Simulation summary

crystal, symmetry, theory, ΔE_mix vs. Pm-3m In4CN3 and Pm-3m Zr4CN3 [meV atom⁻¹]
ZrIn3CN3, "Pm-3m, no. 221", DFT-PBEsol, 54.86